NiCuGa4 (Fmmm), substitutional gold impurity at the nickel site (Au_Ni), 1-in-4 replacement by MACE-MPA-0 (machine-learned potential) → substitution energy 0.85 eV
stibnite diantimony trisulfide (Pnma), substitutional platinum impurity at the antimony site (Pt_Sb) (3-fold site), 1-in-16 replacement by HSE06 (remark: doubtful: it includes the strain energy of another functional's geometry) → substitution energy 0.97 eV